Simulation summary

formula  space group  case  theory  remark  result
gamma′-Ni4N  -  +2.4% biaxial strain in the (001) plane  DFT (PBEsol)  -  DOS within ~0.2 eV of EF 1.685 states/eV per atom; degree of spin polarisation around EF -48.68 %; largest single-site spin moment (m_max) 0.675 Bohr magnetons; strain-induced change in total energy 15.02 meV atom⁻¹; mean in-plane stress σ∥ (positive = tensile) 9.452 GPa
Zr2AgCu  P4mm  -  DFT-LDA  -  DOS within ~0.2 eV of EF 0.566 states/eV per atom; mean Fermi velocity ⟨vF⟩ 4.972 10⁵ m/s
Ca2LuWO6  C2/m  on the lattice of Sr2LuWO6  hybrid DFT (HSE06)  doubtful: the cells may be in different spin or electronic states, so their differences needn't come from the stated change  DOS within ~0.2 eV of EF 0.268 states/eV per atom
rhombohedral TiW6  No. 166  -  hybrid DFT (HSE06)  -  DOS within ~0.2 eV of EF 0.328 states/eV per atom; Voigt–Reuss–Hill shear modulus 124.2 GPa; E_VRH 326.5 GPa; elastic stiffness constant C11 462.1 GPa; elastic stiffness constant C12 205.6 GPa; elastic stiffness constant C13 222.1 GPa